When Ge5SnS5Se [Pm, #6] is calculated with PBEsol, the energy of formation is -0.3 eV per atom.
We ran LDA on Ti3Te4 [C2/m, #12] and found that its volume is 23 Å³ per atom.
When T′-lanthanum copper oxide [I4/mmm, #139] (strained +2.4% in shear between [100] and [001]) is calculated with SCAN, the computed band gap is 0.0 eV.
We ran PBEsol on Pb4Fe3O8I [P4/mmm, #123] (at 3 GPa) and found that its volume is 14 Å³ per atom.
We ran PBEsol on α-magnesium pyrovanadate [P21/c, #14] (-1% strain applied along the [010] axis) and found that its lowest optical phonon at the zone centre (negative if imaginary) is 110.9 cm⁻¹.
When Na2InGaTe4 [Amm2] is calculated with LDA (remark: doubtful: it includes the strain energy of another functional's geometry), the energy relative to the I-42m order is 5.778 meV/atom.
We ran r2SCAN on Y3Co7Au2 [R-3m, #166] and found that its density is 9.311 g/cm³, its mean distance to the nearest neighbour is 2.634 Å, its lattice constant a is 5.056 Å, its lattice constant c is 25.93 Å and its mean distance from the Au site to its 12 nearest neighbours is 2.797 Å.
We ran r2SCAN+rVV10 on NbW3Se5Te3 [P3m1, #156] (+3% axial strain along [0001] at fixed cross-section) and found that its density of states within about 0.4 eV of the Fermi level is 0.253 states/eV per atom, its energy relative to the unstrained cell is 2.590 meV/atom and its uniaxial stress, positive in tension is 1.099 GPa.
We ran LDA on TaIrCu4 [F-43m] and found that its Poisson's ratio (Hill average) is 0.314, its longitudinal speed of sound in a polycrystal is 5.376 km/s, its transverse speed of sound in a polycrystal is 2.798 km/s and its elastic Debye temperature is 406.1 K.
When Ag2MgSiSeTe3 [Cm, #8] is calculated with revPBE0, the computed smallest direct gap is 2.103 eV.
When SnH8 [I-4m2, #119] (at 1 GPa) is calculated with vdW-DF, the volume is 13 Å³ per atom.
When Ta2NbMo3 [R-3m] (on the lattice of Hf2NbMo3) is calculated with mBEEF, the density of states within about 0.2 eV of the Fermi level is 0.704 states/eV per atom.
We ran PBE0-1/3 on Zn3Se2Te [I-4m2, #119] (+1% strain applied along the [100] axis) and found that its computed smallest direct gap is 3.168 eV and its median energy of the optical transitions is 7.199 eV.
We ran vdW-DF-cx on Ba2HfOS3 [Immm, #71] ((001) in-plane biaxial strain of +0.5%) and found that its volume is 24 Å³ per atom.
When ordered MgS0.25Se0.25Te0.5 [C2/m, #12] is calculated with SevenNet-0 (machine-learned potential), the lowest optical phonon at the zone centre (negative if imaginary) is 55.94 cm⁻¹.
We ran PBEsol+DMFT on Mn4Co3Pt [P4/mmm, #123] and found that its largest lasting moment of a d shell in the paramagnet is 3.530 μB and its largest instantaneous moment of a d shell is 3.694 μB.
We ran PBEsol+D3(BJ) on C4H10Br2CuN10 [P-1, #2] and found that its net moment is 0.0 μB per atom.
We ran rVV10 on RhC6N6H3 [P-31m, #162] (remark: doubtful: it relaxed to a cell whose proportions differ from the given one's by over 8%) and found that its hole mass (harmonic mean over directions) is 3.011 m_e.
When NaAgGa2Se4 [I-42m, #121] is calculated with HSE12s, the computed smallest direct gap is 1.586 eV.
We ran TASK on C16H8N2 [P-1, #2] (at 0.5 GPa) and found that its computed smallest direct gap is 1.876 eV.
We ran AK13 on ordered RaSrSi0.5Ge0.5 [P-4m2, #115] (remark: doubtful) and found that its hole mass (harmonic mean over directions) is 0.783 m_e.
When Ca6SbP5 [P31m, #157] is calculated with vdW-DF3-opt2, the computed band gap is 0.2 eV.
We ran r2SCAN+rVV10 on MgTiFe4 [F-43m, #216] (remark: doubtful) and found that its energy of formation is 0.0 eV per atom.
When MgVF6 [C2/m, #12] ((100) in-plane biaxial strain of +1%) is calculated with HSE06, the volume is 14 Å³ per atom.
We ran HSE06 on Cd4Zn3S6Se [R3m, #160] and found that its computed band gap is 1.8 eV.
When Ga5Al3N7As [P3m1, #156] is calculated with r2SCAN+rVV10, the energy of formation is -0.9 eV per atom.
We ran vdW-DF-cx on PbGe2F6 [C2/m, #12] (remark: doubtful: it includes the strain energy of another functional's geometry) and found that its energy of formation is -2.2 eV per atom.
We ran mBEEF on C10H6Cl2N2O4 [P-1] (remark: doubtful: it includes the strain energy of another functional's geometry) and found that its energy of formation is -0.3 eV per atom.
We ran HSE06 on uranous-uranic oxide [P-31m, #162] (strained +5.4% in shear between [1-100] and [11-20]) and found that its largest spin moment on one atom is 0.868 μB.
When ordered LuSe0.8S0.2 [I4/mmm, #139] is calculated with SOGGA11, the density of states within about 0.2 eV of the Fermi level is 0.463 states/eV per atom.
When Ir7Pt [Fmm2, #42] is calculated with PET-OMat-S (machine-learned potential), the energy of formation is 0.1 eV per atom.
We ran r2SCAN+rVV10 on MoTiTe4 [P2/m] (on the lattice of HfTiTe4) and found that its net moment is 0.4 μB per atom.